- V3C2N (Immm), +0.5% biaxial strain in the (001) plane: MACE-MPA-0 (machine-learned potential) lowest ω_opt(Γ) (< 0 if imaginary) 130.9 1/cm
- Si4C3Ge (I-42m), +0.5% uniaxial strain along [110]: PBEsol lowest ω_opt(Γ) (< 0 if imaginary) 207.5 1/cm
- ScAuTe2 (R-3m): SevenNet-0 (machine-learned potential) lowest ω_opt(Γ) (< 0 if imaginary) 45.08 1/cm
- Cs2Zn2AsSb (P-6m2): GAM lowest ω_opt(Γ) (< 0 if imaginary) 33.47 1/cm
- Cs2Pd2PtSe4 (Fmmm), +1.5% biaxial strain in the (010) plane, other dimensions held: r2SCAN lowest ω_opt(Γ) (< 0 if imaginary) 41.12 1/cm, mean electronic dielectric constant ε∞ 6.297, mean long-wavelength refractive index 2.509
- TaNi5 (P-62m): r2SCAN lowest ω_opt(Γ) (< 0 if imaginary) 139.4 1/cm
- L21 NbRu2Ga: LDA lowest ω_opt(Γ) (< 0 if imaginary) 192.7 1/cm
- InGaBi2S2 (Cm), +2.25% shear strain between [001] and [010]: SevenNet-0+D3(BJ) (machine-learned potential) lowest ω_opt(Γ) (< 0 if imaginary) 22.47 1/cm
- cinnabar HgTe, +1.2% shear strain between [11-20] and [0001]: optB88-vdW lowest ω_opt(Γ) (< 0 if imaginary) 23.14 1/cm
- MgAgF4 (P2_1/c): PBEsol lowest ω_opt(Γ) (< 0 if imaginary) 36.98 1/cm
- Ge3Sn (P-6m2): PBEsol (remark: metallic, and in good metals electrons carry most of the heat; the lattice part leaves out scattering by electrons, so may be too high) lowest ω_opt(Γ) (< 0 if imaginary) 34.61 1/cm, lattice thermal conductivity (κxx + κyy + κzz)/3 at 300 K 17.72 W/mK, lattice thermal conductivity perpendicular to the c axis at 300 K 19.97 W/mK, isotropic average of the lattice thermal conductivity tensor at 300 K in the absence of isotopic disorder 19.28 W/mK
- WTa2Pt (P4/mmm): EAM (force field) (remark: doubtful: it relaxed to a cell whose proportions differ from the given one's by over 8%) lowest ω_opt(Γ) (< 0 if imaginary) 70.27 1/cm